Ba7Al2Se9 (space group P312) was studied in r2SCANh, where its volume equals 36 A^3/atom. The (20-21) surface plane of SrZn₅ (space group P6/mmm) was studied in DFT-r2SCAN, where its γ_surf equals 0.9 J/m2. The (10-11) surface of Sc2PN (space group P63/mmc) was studied in DFT-r2SCAN, where its γ_surf equals 1.4 J/m2. Within DFT-HSE06, DyUO₄ (space group I4₁/amd) (remark: 4f levels left out) is found to have a calculated electronic band gap of 2.6 eV. Within DFT-r2SCAN, Sr2PdAu (space group Amm2) is found to have a shear elastic modulus of 21 GPa and an elastic modulus (E) of 54 GPa. Within DFT-HSE06, Li₄Sr₂CaGe₂N₆ (space group Cm) is found to have a calculated minimum direct energy gap of 3.70 eV and a calculated energy gap including spin-orbit interaction of 3.62 eV. Na₅Bi₆Te₁₂ (space group P2/m) was studied in r2SCAN+rVV10, where its volume equals 33 A^3/atom. The (11-28) surface plane of SrO (space group P6₃/mmc) was studied in DFT-r2SCAN, where its r2SCAN E_ads(CH₄, molecular) equals -0.20 eV.